Q: What does WC give for the Hg_Zn defect in tetragonal MnZnGa2 (P4/mmm, No. 123) (site fraction 1/8)?
A: The DOS near EF (about ±0.4 eV) is 0.318 states/eV per atom, the total spin moment ms of the cell is 0.000 Bohr magnetons and the maximum local spin moment is 3.260 Bohr magnetons.

Task: estimate the HSE06 result for the (010) surface of Cs2BaSn2S4 (C2/m) (6.2 Å film).
Answer: calculated Eg^dir 2.403 eV